Simulation summary

## β-trisilicon tetranitride, iron substituting for silicon, charge state -2, 4 unpaired electrons
PBEsol (partly with r2SCAN force constants) + T-matrix results
remark: not checked against measurements; the defect's scattering is probably a little low; a charged defect's resonance can depend on the cell's size; leaves out scattering by the defect's spin or reorientation; this method makes the pure crystal's conductivity far too high; sensitive to a small gap between the defect's levels
f_res,min from the phonon scattering phase shifts, sharp or broad resonance: 3.2 THz

## aluminium nitride (AlN), complex of a hydrogen interstitial and calcium substituting for aluminum, net spin moment: 1 μB for charge -1, 0 μB for charge -2
HISS results
remark: one charge is never the lowest (negative U); the pair isn't bound at some charges
mass-weighted displacement ΔQ between charge states -1 and -2: 1.63 amu^½ Å
maximum ionic displacement between the -1 and -2 charge states: 0.27 angstrom

## amorphous SiO2 surface with 4.1 OH groups per nm², band of the Si-O stretch of O bonded to Hf and Si (mixed with the antisymmetric Hf-O stretch of O bonded to Hf and Si; the lower in wavenumber of 2 such; one mode per cell) at the reacting site after the step (O)2HfCl2* + H2O → (O)2HfCl(OH)* + HCl (earlier: HfCl4 binds at O-H and loses Cl as HCl, then the grafted group loses Cl as HCl to another O-H), cell covering 1.5 square nanometres
GGA-PBEsol results
remark: not checked against measurements; one small patch, and a learned potential made the glass; the product may have lower forms
infrared intensity I⊥ (per cell, field perpendicular to the surface plane): 28 km/mol

## aqueous half-reaction [Cu(NH3)5(H2O)]³⁺ + e⁻ ⇌ [Cu(NH3)5]²⁺ + H2O
r2SCAN-D4/SMD//B3LYP-D4 with no outer waters and a literature proton hydration energy results
remark: the same calculation in ωB97M-V/SMD missed its lab check; the method's mean absolute error on like measurements is 0.26 V
standard reduction potential E° versus the standard hydrogen electrode: 1.60 V

## Ag migration along a Σ3 [1-10](112) symmetric tilt boundary of bcc-Mo
GGA-PBEsol results
remark: the same calculation in r2SCAN missed its lab check
[1-10] diffusion activation energy, migration plus any defect formation: 3.81 eV
[11-1] diffusion activation energy, migration plus any defect formation: 3.67 eV
activation energy in the easiest direction minus the bulk value: -0.13 eV
ΔQ + E_seg for the direction of lowest activation energy, with ΔQ = Qgb − Q_bulk: -0.49 eV

## RhO(hfac)* → RhO* + hfac* on the Rh(100) surface, hfac: hexafluoroacetylacetonate
harmonic transition-state theory on optB88-vdW//rev-vdW-DF2 results
remark: the same calculation in rev-vdW-DF2 missed its lab check on barriers; an earlier saddle may be higher
log10 kf(200 °C) in s⁻¹: 7.2
log10 kf(300 °C) in s⁻¹: 8.2
log10 kf(400 °C) in s⁻¹: 8.9
log10 of the backward rate constant in site⁻¹ s⁻¹ at 300 °C and unit coverages: 9.8

## reaction SiI2N(C(CH3)(NCH3))(CH3)* → SiIN(C(CH3)(NCH3))(CH3)* + I* on Ni/Si-terminated NiSi(010) (axes b < a < c)
rev-vdW-DF2 results
remark: this method missed its lab check
forward barrier Ea,fwd, referenced to the adsorbed reactant: 0.03 eV

## amorphous InGaZnO_x (In/Ga/Zn molar ratio 2/3/1), O atom (neighbours Ga at 1.81 Å (which has 4 O), Ga at 1.97 Å (6 O), In at 2.16 Å (6 O)), pristine structure from quench run 4, 1 eV line broadening, absolute energy scale set by the measured peak of ZnO
r2SCAN with half a core hole results
remark: not checked against measurements; a learned potential made the glass
oxygen K-edge photoabsorption cross section at peak 1 of 2: 0.98 Mb
absolute height of the 2nd of 2 peaks in the oxygen K-edge absorption spectrum: 1.13 Mb